First-principles data

proton dissociation step [Ru(C<sub>3</sub>H<sub>4</sub>N<sub>2</sub>)<sub>2</sub>(H<sub>2</sub>O)<sub>4</sub>]^3+ <=> [Ru(C<sub>3</sub>H<sub>4</sub>N<sub>2</sub>)<sub>2</sub>(OH)(H<sub>2</sub>O)<sub>3</sub>]^2+ + H^+ in water, ligand, in any protonation state: imidazole; LC-ωPBE-D3(BJ)/SMD//B3LYP-D4 with no outer waters and a literature proton hydration energy (remark: the same calculation in ωB97M-V/SMD missed its lab check; the method's mean absolute error on like measurements is 4.1 log units); pKa value at 25 °C -2.9
single zirconium adatom at a close-packed step of Pt(100); r2SCAN+rVV10 (remark: this method missed its lab check on barriers; the adatom is metastable, as it's lower once it enters or rearranges the surface); energy barrier for hops parallel to the step, at its lower edge 0.829 eV
Ru_i in amorphous Sc<sub>2</sub>O<sub>3</sub>, E<sub>F</sub> = E<sub>g</sub>/2 above the VBM; HSE06 on r2SCAN geometries (remark: not checked against measurements; a learned potential made the glass); charge state with the lowest formation energy 2 e
the reaction SiBr3CH3* → SiBr2CH3* + Br* on Si/Ti-terminated C54-TiSi2(131) (axes a < b < c); harmonic transition-state theory on r2SCAN+rVV10//rev-vdW-DF2 (remark: the same calculation in rev-vdW-DF2 missed its lab check on barriers); 200 °C forward rate constant, log10(k/s⁻¹) 11.5; 300 °C forward rate constant, log10(k/s⁻¹) 11.8; 400 °C forward rate constant, log10(k/s⁻¹) 12.0; log10 of the reverse rate coefficient in s⁻¹ per surface site at 300 °C, for unit coverages of the reacting species -8.9; log10 γ at 300 °C, γ = reaction probability per gas-surface collision 0.0
amorphous In-Zn oxide (In:Zn = 2:1), H atom (neighbours In at 1.87 Å (which has 4 O), In at 2.03 Å (5 O); nearest O at 2.34 and 2.46 Å) at interstitial H (charge -1; as H on metal; nearest metals In at 1.9 Å, In at 2.0 Å, Zn at 2.5 Å, Zn at 2.8 Å and In at 3.0 Å); HSE06 on r2SCAN geometries (remark: such values missed their lab check, which had only other elements; a learned potential made the glass; usually not the lowest form at this charge); quadrupolar coupling C_Q(²H) 0.036 MHz; asymmetry parameter η of the electric field gradient tensor 0.67
SiHI<sub>2</sub> adsorbed on the mixed nickel/silicon-terminated (111) face of NiSi already covered with 8.6 CO species per square nanometer, slab cell with a surface area of 1.16 nm²; r2SCAN+rVV10//rev-vdW-DF2 (remark: the same calculation in rev-vdW-DF2 missed its lab check on clean surfaces; the layer rearranges into a higher form than its reference, and a lower one may exist; an adsorbed state may be short-lived); coverage-induced change in adsorption energy from the clean surface (positive if weaker) 1.96 eV
substitutional Ti on the Hf site in an a-HfO<sub>2</sub>/a-SiO<sub>2</sub> stack between TiN(001) electrodes with an excess of 1.7 O per nm², 11.4 Å from the electrode's outer plane at interface 1 (with the amorphous HfO2) and 0.8 Å from the boundary between the oxides, in the amorphous HfO2, at a site bonded to 6 O, 8.6×10¹³ per cm²; DFT-HSE06 (remark: one site in one model; includes a wider rearrangement of the stack; a hybrid's energy for a metal is a doubtful reference; not checked against measurements); defect formation energy with E<sub>F</sub> at the electrode Fermi level, relative to bulk hcp Ti and hcp Hf 0.03 eV
S-covered Ag(111) at a coverage of 6.9 S atoms/nm², starting from the clean surface, 0.86 nm² slab cell; r2SCAN+rVV10 (remark: a rebuilt layer, which a real surface needn't reach; from a provisional projection); mean ICOHP of the intact Ag–Ag back bonds before modification, for surface Ag bonded to 1 S of the added atoms -0.60 eV; mean ICOHP of remaining silver–silver back bonds after the modification at surface Ag attached to 1 added S -0.57 eV
rutile tin(IV) oxide in P4<sub>2</sub>/mnm, N<sub>O</sub>–Al<sub>Sn</sub> center, charge -1, spin 1/2, about C2v symmetry, nucleus: Sn with 5 O at 2.07 to 2.09 Å and 1 N at 2.11 Å, 2.11 Å from the atom with the most spin, mean of 2 alike; DD-PBE0 on HSE06 geometries; ∫(ρ↑ − ρ↓) dV over the atom's Voronoi cell -0.005 electrons
2H-tungsten(IV) sulfide in P6<sub>3</sub>/mmc, C<sub>S</sub>, net magnetization 0 μB (q = 0), 1 μB (q = -1); DD-r2SCAN (remark: such values missed their lab check); photoluminescence linewidth at 0 K for recombination of a conduction-band electron with the defect in charge state 0 0.13 eV; emission FWHM at 0 K for hole capture in charge state -1 0.12 eV
short-circuited ZrN(111)/Zn<sub>0.67</sub>Mg<sub>0.33</sub>O(0001)/ZrN(111) capacitor with a wurtzite film and N-terminated electrodes, t = 8 cation layers, ordered zigzag chains of minority cations, ZrN (B1) strained to film, monodomain, abrupt interfaces, layers numbered along +P; r2SCAN+rVV10 (remark: not checked against measurements; an electrode reconstructed); out-of-plane polar cation–anion displacement in cation layer 7 0.59 Å; out-of-plane polar cation–anion displacement in cation layer 8 0.61 Å
amorphous oxide of Ga and Zn in the atomic ratio 2:1, Ga atom (neighbours O at 1.82, 1.83, 1.88 and 1.89 Å; nearest metal Zn at 2.85 Å; 3.8 Å from the defect) at interstitial H (charge +1; as a hydroxyl; nearest metals Ga at 2.3 Å, Zn at 2.6 Å, Zn at 2.6 Å, Ga at 3.0 Å and Zn at 3.3 Å); DFT-r2SCAN (remark: not checked against measurements; a learned potential made the glass; without the cell's charged background, about 0.2 eV higher per unit of positive charge; with the core hole its sign may differ); initial-state Ga 1s core-level binding energy shift relative to the Ga average in the defect-free film 0.31 eV; initial-state gallium 1s core-electron binding energy minus that of the same atom without the defect 0.30 eV
NH2 adsorbed on fluorinated hexagonal La2O3(0001), with 15.0 F per nm², coverage 0.83 per nm², intact; RPBE-D3//r2SCAN+rVV10 (remark: not checked against measurements; one of several forms of this termination; the surface is metastable, as it has a lower form); energy of adsorption, negative when adsorption is favorable -0.59 eV
the reaction NH3* → NH2* + H* on Mo(321) precovered with 2.4 (Cp) per nm², 1.67 nm² cell; rev-vdW-DF2 (remark: this method missed its lab check on clean surfaces' barriers; the layer has a lower arrangement that the search missed; the clean surface's cell may differ in width); TS energy shift, covered minus clean surface, gas-referenced 0.54 eV
O-precovered Ru(0001) (0.25 ML, hcp sites, 2×2), C atom (in CH3ClSi; bonded to 3 H and Si) of reacted SiMeCl3 (split into CH3ClSi (on O and Ru) and 2 × Cl (on Ru)), adsorbed at a surface density of 0.99 × 10¹⁴ per cm²; r2SCAN ΔSCF on r2SCAN+rVV10 geometries (remark: its lab check passed, but had no case like this; other products may be lower); E<sub>B</sub>(C 1s) (E<sub>F</sub> = 0, calibrated to one experimental line) 283.72 eV
reaction Ti(CH3CH(CH3)O)4(g) + 2 Al(N(CH3)2)3(g) → TiAl(s) + AlH(N(CH3)2)2(g) + 4 CH3CHCH2(g) + 4 HCN(g) + 4 CO(g) + 23/2 H2(g); ωB97M-V with measured sublimation enthalpies and rev-vdW-DF2's formation energy of the solid (remark: this method missed its lab check); 298 K reaction enthalpy 19.38 eV
amorphous oxide of Ga and Zn in the atomic ratio 1:1, Zn atom (neighbours O at 1.97, 2.00 and 2.06 Å; H at 1.58 Å; nearest metal Zn at 2.78 Å; 1.58 Å from the defect) at an O vacancy holding one H (charge +1; as H on metal; the missing O was bonded to 1 Ga and 2 Zn; nearest metals Zn at 1.6 Å, Zn at 1.9 Å, Ga at 2.8 Å, Ga at 3.2 Å and Ga at 3.4 Å); HSE06 on r2SCAN geometries (remark: such values missed their lab check; a learned potential made the glass; includes a lasting rearrangement of the glass); C_Q(⁶⁷Zn) -23.2 MHz; asymmetry parameter η of the electric field gradient tensor 0.70
gaseous CHF2CF2, name: 1,1,2,2-tetrafluoroethyl radical; G0W0@ωB97X-D3(BJ)//ωB97X-D3(BJ) (remark: not checked against measurements); binding energy of occupied level 1, counted from the highest, with levels of like energy grouped 10.4 eV; binding energy of occupied level 2, counted from the highest, with levels of like energy grouped 14.1 eV; binding energy of occupied level 3, counted from the highest, with levels of like energy grouped 15.7 eV; binding energy of occupied level 4, counted from the highest, with levels of like energy grouped 15.7 eV; binding energy of occupied level 5, counted from the highest, with levels of like energy grouped 16.4 eV; binding energy of occupied level 6, counted from the highest, with levels of like energy grouped 17.3 eV
amorphous mixed oxide of indium, gallium and zinc in the atomic proportions 1:4:1, Ga atom (bonded to 4 O; 3.60 Å from the defect) at an O vacancy (charge +2; the missing O was bonded to 3 Ga; nearest metals Ga at 1.7 Å, Ga at 2.3 Å, Ga at 2.3 Å, Ga at 3.4 Å and Ga at 3.6 Å); HSE06 on r2SCAN geometries (remark: such values missed their lab check; a learned potential made the glass); nuclear quadrupole coupling constant C_Q of ⁷¹Ga 30.2 MHz
antiparallel bilayer of GaSe-type InS midway between AbbA BaaB and AbbA CbbC stacking, site order: bottom to top, uppercase = anion; DFT (LDA) (remark: not checked against measurements); energy relative to AbbA BaaB stacking 18.88 meV per unit cell; interlayer gap Δz between the interfacial atomic planes 2.962 Å
pristine Si(001)(2×1), band of the Si-C stretch of CH3 bonded to Si (one mode per cell) at the reacting site after the step SiH3CH3(g) → SiH2CH3* + H* (at the two atoms of one dimer (bare Si and bare Ge)), 2.4 nm² per periodic cell; rev-vdW-DF2 (remark: not checked against measurements; the product may have lower forms); surface-normal component of the infrared intensity per cell 15 km/mol
the reaction Si3H8* → SiH3SiH2SiH2* + H* on Co/Si-terminated CoSi(100) precovered with 8.5 Cl per nm², 1.17 nm² cell; optB88-vdW//rev-vdW-DF2 (remark: the same calculation in rev-vdW-DF2 missed its lab check on clean surfaces' barriers; the surface itself rearranges; it may split as it lands; the layer rearranges into a higher form than its reference, and a lower one may exist); reaction barrier measured from the adsorbed reactant 1.23 eV
aluminium nitride, S<sub>N</sub>–Ca<sub>Al</sub> center, charge +1, spin 1/2, about Cs symmetry, nucleus: Al with 4 N at 1.86 to 1.90 Å, 1.9 Å from the atom with the most spin, mean of 2 alike; PBEsol on HSE06 geometries (remark: the sign means little, as η is near 1); quadrupole coupling constant C<sub>Q</sub>(²⁷Al) 4.42 MHz
wolfram in Im-3m, vacancy-assisted Sb migration, substitutional on the W site, paired with V_W; optB86b-vdW on r2SCAN geometries (remark: not checked against measurements); migration energy for three-dimensional diffusion 2.31 eV; peak energy of the highest impurity–vacancy exchange step, measured from the most strongly bound impurity–vacancy pair 0.39 eV; binding energy of the solute–vacancy pair (positive values mean binding) 0.92 eV